Simulation summary

## interstitial oxygen in the subsurface region of TiN(100), O coverage 5.6 atoms/nm² (4 per cell), most weakly bound atom at its most stable site 2.15–4.3 Å below the surface, the rest staying adsorbed
RPBE on rescaled rev-vdW-DF2 geometries results
remark: the same calculation in rev-vdW-DF2 missed its lab check on pure metals; metastable, as a structure with a displaced host atom lies over 1 eV lower; reference state: metastable, as a structure with a displaced host atom lies lower
ΔE relative to on-surface O: 3.53 eV

## interstitial O in the subsurface of Co/Si-terminated CoSi2(110), O coverage 9.9 atoms/nm² (8 per cell), most weakly bound atom at its most stable site 2.15–4.3 Å below the surface, the rest staying adsorbed
BEEF-vdW on rescaled rev-vdW-DF2 geometries results
remark: the same calculation in rev-vdW-DF2 missed its lab check on pure metals
ΔE relative to on-surface O: 2.55 eV

## O occupying an interstitial site under the Si-terminated (10-11) surface of hex-MoSi2, 9.8 O/nm² adlayer (7 per cell), weakest-bound atom placed in its most stable position at most 2.15 Å beneath the surface, all others adsorbed
BEEF-vdW on rescaled rev-vdW-DF2 geometries results
remark: the same calculation in rev-vdW-DF2 missed its lab check on pure metals; the layer reconstructs the surface, and other reconstructions may be lower; a whole plane shifted sideways, so it may depend on the slab's size; metastable, as a structure with a displaced host atom lies lower
ΔE relative to on-surface O: 1.04 eV

## subsurface O interstitial in Ir(111), O coverage 15.5 atoms/nm² (9 per cell), most weakly bound atom at its most stable site 2.15–4.3 Å below the surface, the rest staying adsorbed
BEEF-vdW on rescaled rev-vdW-DF2 geometries results
remark: the same calculation in rev-vdW-DF2 missed its lab check on pure metals; reference state: metastable, as a structure with a displaced host atom lies lower
ΔE relative to on-surface O: 2.02 eV

## interstitial O in the subsurface of ferromagnetic Ni(111), O coverage 4.2 atoms/nm² (2 per cell), most weakly bound atom at its most stable site 2.15–4.3 Å below the surface, the rest staying adsorbed
r2SCAN+rVV10 on rescaled rev-vdW-DF2 geometries results
remark: the same calculation in rev-vdW-DF2 missed its lab check on pure metals
ΔE relative to on-surface O: 2.88 eV